DFT results

With r2SCAN with half a core hole, we obtain for an O atom (of a hydroxyl; neighbours Zn at 2.21 Å (which has 4 O), In at 2.26 Å (6 O), In at 2.43 Å (6 O); H at 0.973 Å; 0.97 Å from the defect) at interstitial H (charge +1; as a hydroxyl; nearest metals Zn at 2.6 Å, In at 2.6 Å, In at 2.7 Å, Ga at 3.3 Å and Ga at 3.6 Å) in amorphous InGaZnO4 of low density (4.75 g/cm³) (1 eV broadening, energy scale calibrated to ZnO's measured peak) (remark: such values missed their lab check; a learned potential made the glass; includes a lasting rearrangement of the glass) an O K-edge absorption threshold (taken at a cross-section of 0.25 Mb) of 533.29 eV, an O K-edge XAS centroid (528–548 eV) of 539.36 eV, a X-ray absorption peak energy E_p (O K edge, 1st of 2 peaks) of 537.8 eV and an energy of the 2nd of 2 peaks in the O K-edge XANES of 543.7 eV.
Calculations on an O atom (neighbours In at 2.08 Å (which has 5 O), In at 2.13 Å (5 O), In at 2.38 Å (6 O), In at 2.64 Å (6 O); 3.89 Å from the defect) at an O vacancy (charge 0; the missing O was bonded to 4 In; nearest metals In at 1.8 Å, In at 2.2 Å, In at 2.9 Å, In at 3.0 Å and In at 3.1 Å) in amorphous In2O3 (1 eV broadening, energy scale calibrated to ZnO's measured peak) with r2SCAN with half a core hole (remark: such values missed their lab check; a learned potential made the glass; it may ionize in a larger cell; includes a lasting rearrangement of the glass) yield an O K-edge absorption threshold (taken at a cross-section of 0.25 Mb) of 530.56 eV, an O K-edge XAS centroid (528–548 eV) of 538.14 eV, a X-ray absorption peak energy E_p (O K edge, 1st of 4 peaks) of 532.8 eV, an energy of the 2nd of 4 peaks in the O K-edge XANES of 537.4 eV, an energy of the 3rd of 4 peaks in the O K-edge XAS spectrum of 539.6 eV and an O K-edge XANES peak energy (peak 4 of 4) of 543.0 eV.
Calculations on an O atom (neighbours Zn at 1.92 Å (which has 4 O), In at 2.15 Å (6 O), In at 2.18 Å (6 O), In at 2.26 Å (6 O)) in amorphous In-Zn oxide (In:Zn = 1:1) (defect-free, quenched sample 4, 1 eV broadening, energy scale calibrated to ZnO's measured peak) with LAK with a full core hole on r2SCAN geometries (remark: such values missed their lab check; a learned potential made the glass) yield an O K-edge absorption threshold (taken at a cross-section of 0.25 Mb) of 531.94 eV, an O K-edge XAS centroid (528–548 eV) of 538.57 eV, a X-ray absorption peak energy E_p (O K edge, 1st of 4 peaks) of 534.1 eV, an energy of the 2nd of 4 peaks in the O K-edge XANES of 538.5 eV, an energy of the 3rd of 4 peaks in the O K-edge XAS spectrum of 541.1 eV and an O K-edge XANES peak energy (peak 4 of 4) of 544.1 eV.
Calculations on an O atom (of a hydroxyl; neighbours In at 2.07 Å (which has 5 O), In at 2.16 Å (6 O); H at 0.999 Å; 1.0 Å from the defect) at interstitial H (charge +1; as a hydroxyl; nearest metals In at 2.7 Å, In at 2.8 Å, In at 2.9 Å, In at 3.0 Å and In at 3.1 Å) in In-Ga-Zn oxide (amorphous, 4:1:1 metal atomic ratio) (smeared by 1 eV, energy axis anchored to the peak position measured for ZnO) with r2SCAN with a full core hole (remark: such values missed their lab check; a learned potential made the glass; includes a lasting rearrangement of the glass) yield an O K-edge absorption threshold (taken at a cross-section of 0.25 Mb) of 533.24 eV, an O K-edge XAS centroid (528–548 eV) of 539.33 eV, a X-ray absorption peak energy E_p (O K edge, 1st of 2 peaks) of 534.7 eV and an energy of the 2nd of 2 peaks in the O K-edge XANES of 539.7 eV.